Simulation summary

With r²SCAN+rVV10, we obtain for RbUO3I in P21/m an energy above hull of 0.0 meV/atom, a cohesive energy of 5.55 eV/atom, a density of 5.93 g/cm³ and a formation energy with spin-orbit coupling of -2.769 eV/atom.